Compound & Symmetry & Method & Remark & net spin moment [μB per atom] \\
\hline
niobium nickel germanide (NbNiGe$_2$) & No. 129 & r²SCAN & the magnetic order is undecided & 0.00 \\
La-Co-Ni compound La$_4$CoNi & No. 26 & r²SCAN & - & 0.00 \\
zircon-type yttrium orthovanadate & - & r²SCAN & - & 0.00 \\
Ba$_4$Sb$_2$O & No. 107 & r2SCAN+rVV10 & - & 0.00 \\
gadolinium gallium chloride (GdGaCl) & No. 166 & r2SCAN+rVV10 & - & 0.00 \\
hafnium titanium nitride (HfTi$_2$N$_4$) & No. 227 & r²SCAN & - & 0.00 \\
Mg$_3$N$_2$ (magnesium nitride) & No. 224 & r²SCAN & - & 0.00 \\
lead titanium oxide (Pb$_3$Ti$_2$O$_7$) & No. 36 & r²SCAN & - & 0.00 \\